Simulation summary

| Formula | Symmetry | Method | Interband ε_2 at 3 eV | Interband ε_2 at 5 eV |
|---|---|---|---|---|
| CaPd4Zn2Al | R-3m, No. 166 | r2SCAN meta-GGA | 6.6 | 5.3 |